Calculated properties

* La2TiAlSe6 (P4/mmm): GGA-PBEsol density ρ 5.873 g/cm³, mean NN distance 2.635 Å, cell length a 4.880 Å, unit cell dimension c 9.814 Å, avg. NN distance at the Se site (2 neighbors) 2.444 Å